Simulation summary

Sn-doped polar orthorhombic (Pca2_1) Hf<sub>0.5</sub>Zr<sub>0.5</sub>O<sub>2</sub> with Sn on 6.25% of the cation sites and uncompensated vacancies on 3.12% of the O sites, zero pressure, one Hf<sub>15</sub>Zr<sub>15</sub>Sn<sub>2</sub>O<sub>62</sub> SQS; r2SCAN+rVV10; effective number of nearest neighbors of Sn 4.9; average bond length of Sn 2.269 Å; effective number of nearest neighbors of Hf 6.6; average bond length of Hf 2.125 Å; effective number of nearest neighbors of Zr 6.6; average bond length of Zr 2.139 Å
antipolar orthorhombic (Pbca) HfO2 with Sn on 6.25% of the cation sites and uncompensated vacancies on 3.12% of the O sites, stress-free, one quasi-random Hf30Sn2O62 cell; r2SCAN+rVV10; effective number of nearest neighbors of Sn 4.9; average bond length of Sn 2.274 Å; effective number of nearest neighbors of Hf 6.7; average bond length of Hf 2.128 Å; effective number of nearest neighbors of O 3.4; average bond length of O 2.131 Å
monoclinic (P21/c) ZrO2 with Sn on 37.5% of the cation sites, stress-free, one quasi-random Zr20Sn12O64 cell; r2SCAN+rVV10 (remark: the monoclinic phase is strongly distorted); effective number of nearest neighbors of Sn 5.9; average bond length of Sn 2.071 Å; effective number of nearest neighbors of Zr 6.0; average bond length of Zr 2.113 Å; effective number of nearest neighbors of O 3.0; average bond length of O 2.101 Å